Simulation summary

formula  case  functional  remark  result
pair of neutral He and Hf atoms in vacuum  state: lowest found, energy reference: free atoms  scalar-relativistic r²SCAN  not checked against measurements; lacks spin-orbit coupling, which matters here  interaction energy (2 Å apart) 0.487 eV; interaction energy (2.2 Å apart) 0.343 eV; interaction energy (2.4 Å apart) 0.258 eV; interaction energy (2.6 Å apart) 0.199 eV; interaction energy (2.8 Å apart) 0.156 eV; interaction energy (3 Å apart) 0.123 eV
an isolated pair of neutral Br and Os atoms  lowest electronic state found, relative to the separate atoms  scalar-relativistic MP2  not checked against measurements; lacks spin-orbit coupling, which matters here  interaction energy (1.1 Å apart) 133.9 eV; interaction energy (1.2 Å apart) 83.50 eV; interaction energy (1.3 Å apart) 51.89 eV; interaction energy (1.4 Å apart) 31.81 eV; interaction energy (1.5 Å apart) 18.99 eV; interaction energy (1.6 Å apart) 10.71 eV
pair of neutral Ne and Kr atoms in vacuum  state: lowest found, energy reference: free atoms  scalar-relativistic LDA  the same calculation in r2SCAN missed its lab check on noble gases' repulsion below 80 eV  interaction energy (0.15 Å apart) 11856.5 eV; interaction energy (0.2 Å apart) 6932.0 eV; interaction energy (0.25 Å apart) 4392.2 eV; interaction energy (0.3 Å apart) 2885.7 eV; interaction energy (0.35 Å apart) 1963.1 eV; interaction energy (0.4 Å apart) 1381.3 eV
pair of neutral S and Ag atoms in vacuum  state: lowest found, energy reference: free atoms  scalar-relativistic PBE0  not checked against measurements  interaction energy (0.25 Å apart) 8051.7 eV; interaction energy (0.3 Å apart) 5352.0 eV; interaction energy (0.35 Å apart) 3712.7 eV; interaction energy (0.4 Å apart) 2595.4 eV; interaction energy (0.45 Å apart) 1861.1 eV; interaction energy (0.5 Å apart) 1371.0 eV
pair of neutral Ni and Br atoms in vacuum  state: lowest found, energy reference: free atoms  scalar-relativistic ωB97M-V  not checked against measurements  interaction energy (0.6 Å apart) 868.5 eV; interaction energy (0.7 Å apart) 505.7 eV; interaction energy (0.8 Å apart) 292.2 eV; interaction energy (0.9 Å apart) 168.2 eV; interaction energy (1 Å apart) 99.98 eV; interaction energy (1.1 Å apart) 61.21 eV
pair of neutral Cd and Os atoms in vacuum  state: lowest found, energy reference: free atoms  scalar-relativistic LDA  not checked against measurements  interaction energy (0.9 Å apart) 434.6 eV; interaction energy (1 Å apart) 269.5 eV
pair of neutral Al and Si atoms in vacuum  state: lowest found, energy reference: free atoms  scalar-relativistic MP2  not checked against measurements  interaction energy (0.9 Å apart) 72.03 eV; interaction energy (1 Å apart) 49.22 eV; interaction energy (1.1 Å apart) 34.57 eV; interaction energy (1.2 Å apart) 24.57 eV; interaction energy (1.3 Å apart) 17.26 eV; interaction energy (1.4 Å apart) 11.55 eV
pair of neutral Mg and Ir atoms in vacuum  state: lowest found, energy reference: free atoms  scalar-relativistic r²SCAN  not checked against measurements; lacks spin-orbit coupling, which matters here  interaction energy (1.5 Å apart) 11.17 eV; interaction energy (1.6 Å apart) 6.827 eV; interaction energy (1.8 Å apart) 1.613 eV; interaction energy (2 Å apart) -0.596 eV; interaction energy (2.2 Å apart) -1.448 eV
an isolated pair of neutral Cu and Br atoms  lowest electronic state found, relative to the separate atoms  scalar-relativistic LDA  not checked against measurements  interaction energy (0.25 Å apart) 10310.7 eV; interaction energy (0.3 Å apart) 6798.4 eV; interaction energy (0.35 Å apart) 4482.8 eV; interaction energy (0.4 Å apart) 3079.9 eV; interaction energy (0.45 Å apart) 2205.6 eV; interaction energy (0.5 Å apart) 1609.1 eV
pair of neutral In and Cs atoms in vacuum  state: lowest found, energy reference: free atoms  scalar-relativistic CCSD(T)  not checked against measurements  interaction energy (2.8 Å apart) 0.275 eV; interaction energy (3 Å apart) -0.073 eV
pair of neutral Cr and Lu atoms in vacuum  state: lowest found, energy reference: free atoms  scalar-relativistic MP2  not checked against measurements  interaction energy (2.4 Å apart) -0.025 eV
pair of neutral Nb and Ta atoms in vacuum  state: lowest found, energy reference: free atoms  scalar-relativistic LDA  not checked against measurements; lacks spin-orbit coupling, which matters here  interaction energy (1.1 Å apart) 122.9 eV; interaction energy (1.2 Å apart) 72.18 eV; interaction energy (1.3 Å apart) 40.90 eV; interaction energy (1.4 Å apart) 21.49 eV; interaction energy (1.5 Å apart) 9.593 eV; interaction energy (1.6 Å apart) 2.566 eV
pair of neutral Te and W atoms in vacuum  state: lowest found, energy reference: free atoms  scalar-relativistic ωB97M-V  not checked against measurements  interaction energy (0.4 Å apart) 8356.7 eV; interaction energy (0.45 Å apart) 5775.0 eV; interaction energy (0.5 Å apart) 4123.5 eV; interaction energy (0.6 Å apart) 2256.4 eV; interaction energy (0.7 Å apart) 1291.2 eV; interaction energy (0.8 Å apart) 762.7 eV
pair of neutral Nb and W atoms in vacuum  state: lowest found, energy reference: free atoms  scalar-relativistic CCSD(T)  not checked against measurements  interaction energy (0.4 Å apart) 6985.5 eV; interaction energy (0.45 Å apart) 4895.4 eV; interaction energy (0.5 Å apart) 3445.4 eV; interaction energy (0.6 Å apart) 1813.0 eV; interaction energy (0.7 Å apart) 1031.6 eV; interaction energy (0.8 Å apart) 607.2 eV
pair of neutral Cl and Se atoms in vacuum  state: lowest found, energy reference: free atoms  scalar-relativistic ωB97M-V  not checked against measurements  interaction energy (1.1 Å apart) 67.93 eV; interaction energy (1.2 Å apart) 42.89 eV; interaction energy (1.3 Å apart) 26.14 eV; interaction energy (1.4 Å apart) 15.12 eV; interaction energy (1.5 Å apart) 7.988 eV; interaction energy (1.6 Å apart) 3.431 eV
pair of neutral Ba and Pb atoms in vacuum  state: lowest found, energy reference: free atoms  scalar-relativistic CCSD(T)  not checked against measurements  interaction energy (0.45 Å apart) 6720.1 eV; interaction energy (0.5 Å apart) 4895.1 eV; interaction energy (0.6 Å apart) 2725.7 eV; interaction energy (0.8 Å apart) 981.1 eV; interaction energy (0.9 Å apart) 619.3 eV; interaction energy (1 Å apart) 395.8 eV
pair of neutral O and Sr atoms in vacuum  state: lowest found, energy reference: free atoms  scalar-relativistic Hartree-Fock  not checked against measurements  interaction energy (1 Å apart) 45.50 eV; interaction energy (1.1 Å apart) 27.20 eV; interaction energy (1.2 Å apart) 16.36 eV; interaction energy (1.3 Å apart) 9.737 eV; interaction energy (1.4 Å apart) 5.531 eV; interaction energy (1.5 Å apart) 2.803 eV
pair of neutral Zr and Cd atoms in vacuum  state: lowest found, energy reference: free atoms  scalar-relativistic CCSD(T)  not checked against measurements  interaction energy (1 Å apart) 215.9 eV; interaction energy (1.1 Å apart) 139.8 eV; interaction energy (1.2 Å apart) 92.71 eV; interaction energy (1.3 Å apart) 62.57 eV; interaction energy (1.4 Å apart) 42.81 eV; interaction energy (1.5 Å apart) 29.69 eV
pair of neutral Cl and Cs atoms in vacuum  state: lowest found, energy reference: free atoms  scalar-relativistic LDA  not checked against measurements  interaction energy (0.6 Å apart) 956.0 eV; interaction energy (0.7 Å apart) 577.8 eV; interaction energy (0.8 Å apart) 374.0 eV; interaction energy (0.9 Å apart) 252.8 eV; interaction energy (1 Å apart) 174.0 eV; interaction energy (1.1 Å apart) 120.3 eV
pair of neutral Mo and Hf atoms in vacuum  state: lowest found, energy reference: free atoms  scalar-relativistic ωB97M-V  not checked against measurements; lacks spin-orbit coupling, which matters here  interaction energy (1.1 Å apart) 125.6 eV; interaction energy (1.2 Å apart) 75.55 eV; interaction energy (1.3 Å apart) 44.84 eV; interaction energy (1.4 Å apart) 25.85 eV; interaction energy (1.5 Å apart) 14.25 eV; interaction energy (1.6 Å apart) 7.419 eV
an isolated pair of neutral Cu and Pb atoms  lowest electronic state found, relative to the separate atoms  scalar-relativistic MP2  not checked against measurements; lacks spin-orbit coupling, which matters here  interaction energy (1.6 Å apart) 11.41 eV; interaction energy (1.8 Å apart) 3.181 eV; interaction energy (2 Å apart) -0.216 eV; interaction energy (2.2 Å apart) -1.489 eV
pair of neutral La and Hg atoms in vacuum  state: lowest found, energy reference: free atoms  scalar-relativistic CCSD(T)  not checked against measurements  interaction energy (1 Å apart) 364.0 eV; interaction energy (1.1 Å apart) 231.8 eV; interaction energy (1.2 Å apart) 150.5 eV; interaction energy (1.3 Å apart) 99.76 eV; interaction energy (1.4 Å apart) 67.32 eV; interaction energy (1.5 Å apart) 46.10 eV
pair of neutral V and Sr atoms in vacuum  state: lowest found, energy reference: free atoms  scalar-relativistic r²SCAN  not checked against measurements; r2SCAN's free V atom has a configuration that isn't the lowest in CCSD(T)  interaction energy (0.9 Å apart) 193.7 eV; interaction energy (1 Å apart) 123.9 eV; interaction energy (1.1 Å apart) 79.55 eV; interaction energy (1.2 Å apart) 51.96 eV; interaction energy (1.3 Å apart) 34.04 eV; interaction energy (1.4 Å apart) 22.32 eV
an isolated pair of neutral Cr and Cs atoms  lowest electronic state found, relative to the separate atoms  scalar-relativistic ωB97M-V  not checked against measurements  interaction energy (2.2 Å apart) 1.546 eV; interaction energy (2.4 Å apart) 0.475 eV; interaction energy (2.6 Å apart) -0.151 eV; interaction energy (2.8 Å apart) -0.535 eV; interaction energy (3 Å apart) -0.766 eV